First-principles data

| Crystal | Space group | System | Functional | Remark | Result |
|---|---|---|---|---|---|
| Ca3AuAl3Ge2 | P31m | substitutional zinc on the aluminum site, 1 in 9 | DFT-HSE06 | - | substitutional energy 0.1 eV |
| RuIr3 | R-3m | (11-20)-oriented surface, 6.7 Å film | DFT (LDA) | doubtful: it includes the strain energy of another functional's geometry | specific surface energy 4.0 J/m^2 |
| Be2Hf | P6/mmm | (11-20)-oriented surface, 7.5 Å film | DFT-r2SCAN | - | N(E) within ~0.2 eV of E_F 0.902 states/eV per atom |
| HfZr2NbN4 | P2/m | substitutional oxygen on the nitrogen site (next to 2 Hf, 1 Nb and 3 Zr), 1 in 16 | DFT-HSE06 | - | substitutional energy -1.3 eV |
| CoSn | P63/mmc | (10-10) surface, 13.3 Å film | DFT-HSE06 | - | N(E) within ~0.2 eV of E_F 0.468 states/eV per atom |
| Hg5S2Se2Te | I-4m2 | (1 0 0)-oriented surface, 4.3 Å film | DFT-PBEsol | - | IP 5.1 eV |
| AgTlO2 | R-3m | (11-20) surface, 8.6 Å film | r²SCAN+D4 | - | E_vac − E_CBM 5.1 eV |
| Ca2Cu3O5 | Cmmm | (1 0 0)-oriented surface, 5.8 Å film | DFT-HSE06 | - | work function φ 4.4 eV |
| Ti2TaMoS8 | Imm2 | neutral Ta-on-Ti antisite, 24-atom cell | HSE06+D3(BJ) | - | N(E) within ~0.4 eV of E_F 0.366 states/eV per atom |
| BaPtTe | P63/mmc | neutral oxygen interstitial, 24-atom cell | mBJ | doubtful | net spin magnetic moment per cell 0.226 μB; largest on-site spin moment 0.028 μB |
| Sr2Mg6Sn3 | P-62m | (10-10)-oriented surface, 7.5 Å film | DFT-PBEsol | - | specific surface energy 0.6 J/m^2 |
| Cd2Zn4STe2Se3 | Cm | - | Stillinger-Weber (force field) | - | compression modulus 67 GPa |
| BaMg2SbBi | P3m1 | substitutional phosphorus on the antimony site, 1 in 9 | DFT-HSE06 | - | computed widest DOS gap near the Fermi level E_F 1.282 eV; computed HOMO-LUMO energy gap ΔE_HL 1.282 eV |
| In5As3Sb2 | C2/m | (1 0 0)-oriented surface, 9.3 Å film | DFT-r2SCAN | - | N(E) within ~0.2 eV of E_F 0.452 states/eV per atom |
| Pt7Ge | Fm-3m | neutral Pt vacancy (next to 2 Ge and 10 Pt), 32-atom cell, Ge-rich | DFT-HSE06 | doubtful: it includes the strain energy of another functional's geometry | formation energy 0.4 eV |
| Al2SnO5 | Cmcm | neutral aluminum vacancy, 48-atom cell | DFT-HSE06 | - | average nearest-neighbor outward relaxation at the defect site 0.178 Å; maximum host-atom displacement Δr_max 0.330 Å |
| Cr2Ir | Fd-3m | substitutional antimony on the chromium site, 1 in 16 | PET-OMat-S (machine-learned potential) | - | substitutional energy 2.2 eV |
| Y3CuO6 | P-1 | - | DFT-PBEsol | - | length of lattice vector a 3.565 Å; lattice parameter b 5.365 Å; c-axis length 6.773 Å |
| BaAuIn2Ge | I4mm | - | r²SCAN+D3(BJ)-ATM+SOC | - | N(E) within ~0.4 eV of E_F 0.332 states/eV per atom |
| Ba2TiSnO6 | Fm-3m | neutral titanium self-interstitial, 40-atom cell | PBEsol+SOC | - | net spin magnetic moment per cell 1.991 μB; largest on-site spin moment 0.926 μB; highest atom-resolved orbital moment m_L in absolute value 0.012 μB |
| CoNi2Ga3 | P4/mmm | (101) surface, 10.7 Å film | DFT-r2SCAN | - | N(E) within ~0.2 eV of E_F 0.514 states/eV per atom |
| Pt5Ni | - | (010)-oriented slab, about 12 Å thick | DFT-r2SCAN | - | N(E) within ~0.2 eV of E_F 1.240 states/eV per atom; spin polarisation of the electronic states near the Fermi level -28.54 %; largest on-site spin moment 1.099 μB |
| Pd6Ge2S | P-62m | - | DFT-HSE06 | - | N(E) within ~0.4 eV of E_F 0.309 states/eV per atom |
| NbAu2 | I4/mmm | - | DFT-r2SCAN | doubtful | N(E) within ~0.2 eV of E_F 0.581 states/eV per atom; avg. Fermi velocity v_F 7.179 10⁵ m/s |
| HfB | Cmcm | (0 0 1)-oriented surface, 9.6 Å film | DFT-PBEsol | - | work function φ 3.4 eV |
| Nb3Cu2 | I4/mmm | - | DFT-PBEsol | - | average volume per atom 15 Å^3/atom |
| Mg2HgZn2Se5 | R3m | (11-20)-oriented surface, 6.2 Å film | DFT-HSE06 | - | computed minimum direct band gap 2.614 eV |
| CrIr4 | I4/m | - | LDA+SOC | - | N(E) within ~0.2 eV of E_F 0.971 states/eV per atom |
| SrMnSn | P4/nmm | neutral tin self-interstitial, 24-atom cell | r²SCANh | - | computed widest DOS gap near the Fermi level E_F 0.272 eV; computed HOMO-LUMO energy gap ΔE_HL 0.272 eV; net spin magnetic moment per cell 0.000 μB; largest on-site spin moment 4.454 μB |
| KLiCu2Br4 | I222 | (0 0 1)-oriented surface, 4.2 Å film | HSE12s | doubtful: it includes the strain energy of another functional's geometry | specific surface energy 0.1 J/m^2 |
| TiSn2S6 | R-3 | - | DFT (LDA) | doubtful: it relaxed to a cell whose proportions differ from the given one's by over 8% | ΔE_f -0.7 eV per atom |
| gamma-Y2Si2O7 | - | substitutional titanium on the yttrium site, 1 in 8 | DFT-HSE06 | doubtful | computed widest DOS gap near the Fermi level E_F 3.272 eV |